Calculated properties

formula & symmetry & functional & remark & gap slope with pressure [meV/GPa] & calculated gap slope with log volume [eV] & calculated least direct gap slope with log volume [eV] & hydrostatic bulk modulus [GPa] \\
\hline
Ho2SiO5 & P21/c & r2SCAN & 4f levels left out & 23.2 & -3.52 & -3.60 & 152 \\